Calculated properties

* bare Ru(0001) surface, methoxo(methyl)bis(methylcyclopentadienyl)hafnium adsorbed on a full inhibitor layer of trimethoxy(propyl)silane (bound by Si(nPr)(OMe)3 → SiC6H15O3* + ½ H2; 1.9 per nm²), slab cell with a surface area of 1.57 nm²: r²SCAN+rVV10 shortest distance from the molecule's H to an inhibitor's H 2.16 Å, height of the precursor's Hf above the undisturbed layer's top heavy atom 2.2 Å, net Bader charge of the adsorbed molecule 0.00 e
* bare Cu(111) surface, (cyclopentadienyl)tris(dimethylamido)hafnium adsorbed on a full inhibitor layer of ethanethiol (bound by EtSH → C2H5S* + ½ H2; 6.1 per nm²), slab cell with a surface area of 1.48 nm²: r²SCAN+rVV10 shortest distance from the molecule's H to an inhibitor's H 2.39 Å, height of the precursor's Hf above the undisturbed layer's top heavy atom 4.4 Å, net Bader charge of the adsorbed molecule 0.01 e
* bare Mo(110) surface, bis(tert-butylimido)bis(dimethylamido)molybdenum adsorbed on a full inhibitor layer of bis(dimethylamino)dimethylsilane (bound by SiMe2(NMe2)2 → SiC6H17N2* + ½ H2; 2.0 per nm²), slab cell with a surface area of 1.54 nm²: r²SCAN+rVV10 shortest distance from the molecule's H to an inhibitor's H 2.26 Å, height of the precursor's Mo above the undisturbed layer's top heavy atom 3.0 Å, net Bader charge of the adsorbed molecule -0.01 e
* bare W(110), (cyclopentadienyl)tris(dimethylamido)hafnium adsorbed on a full inhibitor layer of hexanethiol (bound by HexSH → C6H13S* + ½ H2; 6.1 per nm²), less one molecule per cell,, 1.48 nm² cell: r²SCAN+rVV10 (remark: the reference layer relaxed to a lower form) shortest distance from the molecule's H to an inhibitor's H 2.07 Å, height of the precursor's Hf above the undisturbed layer's top heavy atom 2.5 Å, net Bader charge of the adsorbed molecule 0.01 e
* a-Si3N4 slab terminated by NH2 (4.3 nm⁻²) and NH (4.3 nm⁻²), bis(2,4-dimethylpentadienyl)ruthenium adsorbed on a full inhibitor layer of acetylacetone (enol) (bound by Hacac + NH2* → C5H7O2* + NH3; 3.4 per nm²), slab cell with a surface area of 1.16 nm²: r²SCAN+rVV10 (remark: one patch of a glass that a learned potential made; the slab has a lower form) shortest distance from the molecule's H to an inhibitor's H 2.17 Å, height of the precursor's Ru above the undisturbed layer's top heavy atom 2.2 Å, net Bader charge of the adsorbed molecule 0.01 e
* pristine (100) surface of TiN, bis(ethylbenzene)molybdenum adsorbed on a full inhibitor layer of butanal (bound by butanal → C4H7O* + ½ H2; 5.6 per nm²), less one molecule per cell,, slab cell with a surface area of 1.78 nm²: r²SCAN+rVV10 shortest distance from the molecule's H to an inhibitor's H 2.08 Å, height of the precursor's Mo above the undisturbed layer's top heavy atom 1.8 Å, net Bader charge of the adsorbed molecule 0.22 e
* amorphous SiO2 with 4.1 OH per nm², tricarbonyl(2,3-dimethylbutadiene)ruthenium adsorbed on a full inhibitor layer of bis(dimethylamino)dimethylsilane (bound by SiMe2(NMe2)2 + H* → SiC4H12N* + C2H7N; 2.1 per nm²), less one molecule per cell,, 1.45 nm² cell: r²SCAN+rVV10 (remark: one patch of a glass that a learned potential made; the reference layer relaxed to a lower form; the slab has a lower form) shortest distance from the molecule's H to an inhibitor's H 2.27 Å, height of the precursor's Ru above the undisturbed layer's top heavy atom 0.9 Å, net Bader charge of the adsorbed molecule 0.00 e
* a-HfO2 (6.7 OH/nm²), bis(ethylcyclopentadienyl)ruthenium adsorbed on a full inhibitor layer of ethanol (bound by EtOH + OH* → C2H5O* + H2O; 5.9 per nm²), less one molecule per cell,, slab cell with a surface area of 1.19 nm²: r²SCAN+rVV10 (remark: one patch of a glass that a learned potential made) shortest distance from the molecule's H to an inhibitor's H 2.09 Å, height of the precursor's Ru above the undisturbed layer's top heavy atom 0.1 Å, net Bader charge of the adsorbed molecule 0.01 e